DFT results

SiBrI2 adsorbed on Si-terminated TiSi2(111) (Strukturbericht C54) / r2SCAN+rVV10//rev-vdW-DF2 (remark: the same calculation in rev-vdW-DF2 missed its lab check) / formation energy relative to HBr(g), SiH4(g), HI(g) and H2(g) -3.38 eV
an O vacancy near the interface of monoclinic HfO2(001) on amorphous SiO2, 3.4 Å into the amorphous SiO2 from interface 1, at a site bonded to 2 Si, Fermi level at the VBM of monoclinic HfO2, against O2 molecules / DFT-HSE06 (remark: one site in one model; not checked against measurements) / formation energy of the +2 charge state 1.55 eV / formation energy of the +1 charge state 4.18 eV / formation energy of the 0 charge state 6.14 eV / formation energy of the -1 charge state 12.07 eV / formation energy of the -2 charge state 17.82 eV
CH3C(CH3)OH on Co(0001) / optB88-vdW//rev-vdW-DF2 (remark: the same calculation in rev-vdW-DF2 missed its lab check) / formation energy w.r.t. CH4(g) + H2O(g) + H2(g) 2.16 eV
interstitial N2 molecule in amorphous In-Ga-Zn oxide (In:Ga:Zn = 2:2:1), next to a void, where at charge 0 it settles as molecular N2, one N forming a 2.61 Å bond to In and the other lacking metal bonds, Fermi level at the bottom of the conduction band, N2 gas as the reference state / DD-PBE0 (remark: a learned potential made the glass; not checked against measurements; without dispersion; one site in one model) / energy required to form the defect in charge state 0 1.80 eV
an O vacancy in amorphous In-Ga-Zn oxide (In:Ga:Zn = 1:4:1), mean over 7 sites with 1 In + 2 Ga around the O site, Fermi level at the conduction band minimum, against ½O2 / DFT-HSE06 (remark: a learned potential made the glass; not checked against measurements; some of its traps are shallow in r2SCAN, and may ionise in a larger cell) / energy required to form the defect in charge state 0 3.78 eV
interstitial H near the interface of Si3N4 on the polar faces of GaN, 1.8 Å into the amorphous Si3N4 from interface 2, the N face, (000-1), of GaN against Si3N4, bonded to 1 N at charge +1, bonded to 1 Si at charge -1, Fermi level at the VBM of GaN, against H2 molecules / DFT-r2SCAN (remark: one site in one model; its depth differs with its charge; not checked against measurements) / formation energy of the -1 charge state 2.60 eV
O-site N dopant in amorphous InGaZnO (In/Ga/Zn = 2/1/2), for E_F at the conduction band minimum and ½N2 and ½O2 reservoirs, at the oxygen site formerly bound to zinc at 1.93 and 1.93 Å and indium at 2.16 and 2.22 Å / HISS (remark: a learned potential made the glass; not checked against measurements, and a related check on crystals missed; a single hole may be bound too weakly; one site in one model) / energy required to form the defect in charge state 0 5.17 eV
CHC adsorbed on Rh(111) precovered with 4.0 I per nm², 1.01 nm² cell / r2SCAN+rVV10//rev-vdW-DF2 (remark: the same calculation in rev-vdW-DF2 missed its lab check on clean surfaces; the slab's lower magnetic state isn't used) / formation energy relative to CH4(g) and H2(g) 3.32 eV / E_ads − E_ads(clean surface), positive if weaker 0.75 eV
N on O's site in amorphous In-Ga-Zn oxide (In:Ga:Zn = 5:1:6), at an O site originally bonded to Zn at 1.99 Å, In at 2.05 Å, Zn at 2.12 Å, In at 2.31 Å, Fermi level at the conduction band minimum, against ½N2 and ½O2 / HSE06 (relaxed in HSE06) (remark: a learned potential made the glass; not checked against measurements, and a related check on crystals missed; one site in one model) / energy required to form the defect in charge state +1 5.59 eV / energy required to form the defect in charge state 0 4.37 eV / energy required to form the defect in charge state -1 4.35 eV
interstitial fluorine in amorphous indium gallium oxide (In:Ga = 1:5), fluoride site at q = -1, bond lengths F–Ga 2.00 Å and F–In 2.22 Å, E_F at the CBM, referenced to ½F2 / DFT-HSE06 (remark: a learned potential made the glass; not checked against measurements; one site in one model) / energy required to form the defect in charge state -1 -3.18 eV
Ti(NH2)I3 adsorbed on N/Ti-terminated TiN(100) / rev-vdW-DF2 (remark: this method missed its lab check) / formation energy ΔE_f with respect to solid titanium and gaseous HI, NH3 and H2 -7.82 eV
O vacancy near the SiO2/Si3N4 interface, 0.4 Å into the a-Si3N4 layer from interface 2, bonded to 2 Si, E_F at E_V(a-Si3N4), reference: O2 molecules / DFT-HSE06 (remark: one site in one model; not checked against measurements) / formation energy of the +2 charge state 4.55 eV / formation energy of the +1 charge state 5.72 eV / formation energy of the 0 charge state 5.79 eV